Calculated properties

1. monoclinic CoAl2Si2 (space group C2/m, no. 12): r2SCAN meta-GGA elastic shear modulus 65 GPa, Young modulus 169 GPa